First-principles data

Q: What does HISS give for Cr substituting for Sn in L12 Pt3Sn [Pm-3m] (1 in 8)?
A: The mean density of states in a window of roughly ±0.4 eV centred on E_F is 0.354 states/eV per atom, the spin polarisation near the Fermi level is -0.92 %, the net spin magnetic moment per cell is 6.436 μ_B and the maximum site-projected spin moment is 3.859 μ_B.

Q: What does r2SCAN give for Zr at the Ca position in CuPdCa2P2 [P-6m2] (1 in every 18 substituted)?
A: The length of lattice vector a is 4.040 Å, the unit cell dimension c is 8.028 Å, the average distance from the dopant site to its 12 nearest neighbors is 2.977 Å and the volume change per atom is -1.484 %.

Task: estimate the PBEsol result for a neutral Ge vacancy (site 3 of 3) in La2MnAu3Ge4 [P-4m2] (30-atom cell, from the pure elements).
Answer: E_form 1.8 eV

Q: What does TASK give for vanadium at the Al position in Rh2O3(II)-type Al2O3 (V doping level: 6.25%)?
A: The net spin magnetic moment per cell is 1.995 μ_B and the maximum site-projected spin moment is 1.956 μ_B.

Task: estimate the r2SCAN result for the neutral Ga vacancy (site 1 of 3) in Ga4Zn3MgBa2 [P-4m2] (cell size N_atoms = 30).
Answer: mean radial shift ⟨Δr⟩ of the defect's first neighbours (negative if inward) 0.069 Å and maximum host-atom displacement 0.277 Å

Task: estimate the optB86b-vdW result for Hg substituting for Ga in InGaSe3 [C2/m] (1 in 6) (remark: doubtful: the moment doesn't fit the electron count, so bands are partly filled on this k-mesh).
Answer: net spin magnetic moment per cell 0.550 μ_B and maximum site-projected spin moment 0.098 μ_B

Q: What does HSE06 give for the (110) facet of CdBeO2 [I-42d] (8.2 Å thick film)?
A: The calculated smallest direct gap is 3.267 eV.

Task: estimate the r2SCAN-L result for Hf3Zr6N [Cmc21] (remark: doubtful: it includes the strain energy of another functional's geometry).
Answer: ΔH_f -0.4 eV per atom

Task: estimate the HSE06 result for the (11-20) facet of Sn2PbS3 [P-3m1] (8.2 Å thick film).
Answer: ionisation energy 4.7 eV

Task: estimate the LDA result for IrTaHf2 [P4/mmm].
Answer: mean density of states in a window of roughly ±0.2 eV centred on E_F 0.869 states/eV per atom and average electron speed at the Fermi level 3.766 10⁵ m/s

Q: What does TASK give for the neutral P vacancy (next to 4 Al) in Al5InP6 [C222] (cell size N_atoms = 24)?
A: The calculated largest energy gap near the Fermi level is 0.820 eV and the calculated electronic gap between occupied and empty levels is 0.000 eV.

Task: estimate the r2SCAN result for Si substituting for C (next to 3 Hf, 1 Nb and 2 Ta) in Hf3Ta4NbC8 [P2/m] (1 in 16).
Answer: substitution energy E_sub 4.0 eV

Q: What does HSE03 give for the (010) facet of Zn2Ba3P4 [C2/m] (4.3 Å thick film)?
A: The CBM depth below vacuum is 1.8 eV.

Q: What does r2SCAN give for a (110) film of MgYAuAg (about 7 Å thick)?
A: The calculated band gap is 0.0 eV.

Q: What does optB88-vdW give for Pt at the Ir position in IrCa6Sr2 [Fm-3m] (1 in every 4 substituted) (remark: doubtful: it includes the strain energy of another functional's geometry)?
A: The substitution energy E_sub is -1.2 eV.

Q: What does HSE06 give for the (110) facet of IrMoTaTi [F-43m] (8.9 Å thick film)?
A: The calculated band gap is 0.0 eV.